formula	space group	case	method	result	experiment
Cu₃K₃S₇Th₂	Cmcm, orthorhombic	-	AM05	lattice constant a 4.018 Å; lattice constant b 14.305 Å; lattice constant c 24.388 Å	-
layered LiO₂V	R3̄m, rhombohedral	-	BLYP	lattice constant a 2.911 Å; lattice constant c 14.966 Å	a = 2.84, c = 14.7 Å (α-NaFeO2 type)
antimonselite (antimony selenide)	-	on the r2SCAN+rVV10 structure	r2SCAN+rVV10 with independent particles and HSE06's gap	electronic permittivity 15.2	electronic permittivity 14.5 (Sb2S3 type, single crystal, in the basal plane, 90 K, infrared reflectivity)
bertrandite Be₄H₂O₉Si₂	-	-	DFT-HSE06	formation energy -2.58 eV per atom	-